Simulation summary

Q: What does DFT (r2SCAN) give for LuNbOS3 (space group C2) (remark: doubtful: the cell and its end members may not have kept one structure)?
A: The mixing energy relative to LuNbO$_4$ and LuNbS$_4$ in the C2/c structure is 123.8 meV atom⁻¹.